Compound, System, Theory, Remark, QTAIM charge of the Zr atom [e], Overall QTAIM (Bader) charge of the ligands [e], Outward atomic displacement of Zr [Å], Minimum bond length of the Zr atom to the surface [Å], no. of Zr-surface bonds left
fluorinated m-ZrO₂(-111) with 18.0 F/nm², "top Zr atom (originally bonded to 6 F; already out on the surface, 6.4 Å from its lattice site) carrying 1 dmae (the surface has 1 F fewer; dmae = 2-dimethylaminoethoxide), surface: rebuilt, cell area: 1.33 nm²", r2SCAN+rVV10, "the surface has many rebuilt forms, and lower ones may exist; the surface is metastable, as it has a lower form", 2.75, -0.48, -1.26, 2.16, 3